First-principles data

Task: estimate the r2SCAN result for Sn2GaFe5 (space group #65).
Answer: electronic density of states near the Fermi level (within about 0.4 eV) 0.650 states/eV per atom, near-EF spin polarization -62.32 % and largest on-site spin moment 2.774 Bohr magnetons

Q: What does r2SCAN+rVV10 give for Fe2VC (space group #33) (remark: doubtful)?
A: The electronic density of states near the Fermi level (within about 0.4 eV) is 0.608 states/eV per atom, the near-EF spin polarization is -33.38 %, the largest on-site spin moment is 2.303 Bohr magnetons and the energy relative to the composition-weighted average of V3C and Fe3C in their Pnma forms is -23.54 meV atom⁻¹.

Q: What does PBEsol give for MnSc3S6 (space group #146)?
A: The electronic density of states near the Fermi level (within about 0.4 eV) is 0.271 states/eV per atom, the near-EF spin polarization is 80.54 % and the largest on-site spin moment is 3.490 Bohr magnetons.

Task: estimate the PBEsol result for a neutral Sr vacancy (V_{Sr}) (11-fold site) in Ga2RhSr6 (space group #157) (cell size N_atoms = 27).
Answer: electronic density of states near the Fermi level (within about 0.4 eV) 0.739 states/eV per atom

Task: estimate the HSE12s result for a neutral Sn interstitial in TiSnPt2Se8 (space group C2/m) (24-atom cell).
Answer: electronic density of states near the Fermi level (within about 0.4 eV) 0.216 states/eV per atom

Q: What does PBEsol+SOC give for Al replacing Fe (Al_{Fe}) in L12 Pd3Fe (12.5% Al substitution)?
A: The electronic density of states near the Fermi level (within about 0.4 eV) is 0.975 states/eV per atom, the M_tot per cell is 29.78 Bohr magnetons, the largest on-site spin moment is 3.236 Bohr magnetons and the largest magnitude of the atomic orbital moment μL is 0.073 Bohr magnetons.

Q: What does PBEsol give for Na replacing Zr (Na_{Zr}) (next to 8 In and 4 Zr) in In3AuZr4 (space group #123) (substituted fraction x = 1/16)?
A: The electronic density of states near the Fermi level (within about 0.4 eV) is 0.669 states/eV per atom.

Q: What does HISS give for a neutral Ru vacancy in Mg3Ru2Ga3 (space group P-62m) (24-atom cell)?
A: The electronic density of states near the Fermi level (within about 0.4 eV) is 0.329 states/eV per atom.

Q: What does HSE06 give for a neutral Sn vacancy in WSn3S4Se4 (space group R3m) (48-atom cell)?
A: The electronic density of states near the Fermi level (within about 0.4 eV) is 0.224 states/eV per atom.

Task: estimate the optB86b-vdW result for a neutral Au self-interstitial (Au_{i}) in Ga4AuPt3Ba2 (space group #115) (cell size N_atoms = 30).
Answer: electronic density of states near the Fermi level (within about 0.4 eV) 0.493 states/eV per atom

Q: What does r2SCAN give for Sb replacing Sn (Sb_{Sn}) in SnFeNb6 (space group #200) (substituted fraction x = 1/4) (remark: doubtful: the cells may be in different spin or electronic states, so their differences needn't come from the stated change)?
A: The electronic density of states near the Fermi level (within about 0.4 eV) is 0.931 states/eV per atom.

Task: estimate the vdW-DF result for T′-phase CuLa2O4 (remark: doubtful: the average over energy may be far from the value at the Fermi level itself, and can even change the other way).
Answer: electronic density of states near the Fermi level (within about 0.4 eV) 0.268 states/eV per atom

Task: estimate the PBEsol result for Cr3Zr2Si (space group #194).
Answer: electronic density of states near the Fermi level (within about 0.4 eV) 0.875 states/eV per atom

Q: What does r2SCAN+rVV10 give for Cd substituting for In (site 1 of 2) in In4BSb5 (space group Cm) (1 in 12)?
A: The electronic density of states near the Fermi level (within about 0.4 eV) is 0.179 states/eV per atom.

Q: What does HISS give for Sb substituting for Ge (3-fold site) in Ca3Ag2Ge4 (space group C2/m) (1 in 12)?
A: The electronic density of states near the Fermi level (within about 0.4 eV) is 0.266 states/eV per atom.

Q: What does r2SCAN give for a neutral Ba self-interstitial (Ba_{i}) in La4Ba (space group #139) (cell size N_atoms = 25)?
A: The electronic density of states near the Fermi level (within about 0.4 eV) is 1.374 states/eV per atom.